Computed values

| Crystal | Space group | System | Functional | Remark | Result |
|---|---|---|---|---|---|
| BaZn3V2O8(OH)2 | R-3m, #166 | Mn substituting for Zn (Mn_Zn) | r2SCAN with HSE06 band edges | further charges may be stable; By its imaginary polar vibration the perfect crystal would distort at 0 K, and these numbers are for the undistorted form | unpaired-electron count n_unp at a net charge of +2 3; unpaired-electron count n_unp at a net charge of +1 4; unpaired-electron count n_unp at a net charge of 0 5 |
| La2YRhO6 | P2_1/c, #14 | Y vacancy (VY) | r2SCAN with HSE06 band edges | further charges may be stable | unpaired-electron count n_unp at a net charge of -2 1; unpaired-electron count n_unp at a net charge of -3 0.00 |
| ZnInGaO4 | R3m | interstitial N | r2SCAN with HSE06 band edges | further charges may be stable | unpaired-electron count n_unp at a net charge of +3 0.00; unpaired-electron count n_unp at a net charge of +1 2; unpaired-electron count n_unp at a net charge of 0 1 |
| BaZnP2O7 | P-1, #2 | K substituting for Ba (KBa) | r2SCAN with HSE06 band edges | further charges may be stable | unpaired-electron count n_unp at a net charge of 0 1; unpaired-electron count n_unp at a net charge of -1 0.00 |
| B-type Y2O3 | - | Y self-interstitial (Y_i) | r2SCAN with HSE06 band edges | - | unpaired-electron count n_unp at a net charge of +3 0.00; unpaired-electron count n_unp at a net charge of +2 1; unpaired-electron count n_unp at a net charge of +1 2 |
| zincite (ZnO) | - | N substituting for O (NO) | r2SCAN with HSE06 band edges | - | unpaired-electron count n_unp at a net charge of +1 2; unpaired-electron count n_unp at a net charge of 0 1; unpaired-electron count n_unp at a net charge of -1 0.00 |
| Ho2Si4CN6 | P2_1/c, #14 | C vacancy (VC) | r2SCAN with HSE06 band edges | further charges may be stable | unpaired-electron count n_unp at a net charge of +4 0.00; unpaired-electron count n_unp at a net charge of +2 0.00; unpaired-electron count n_unp at a net charge of +1 1; unpaired-electron count n_unp at a net charge of 0 0.00; unpaired-electron count n_unp at a net charge of -1 1; unpaired-electron count n_unp at a net charge of -2 0.00 |
| BaWO4-II | - | N substituting for O (NO), at (0.22, 0.73, 0.55) on a 4e lattice site | r2SCAN with HSE06 band edges | - | unpaired-electron count n_unp at a net charge of +3 0.00; unpaired-electron count n_unp at a net charge of +2 1; unpaired-electron count n_unp at a net charge of +1 0.00; unpaired-electron count n_unp at a net charge of 0 1; unpaired-electron count n_unp at a net charge of -1 0.00 |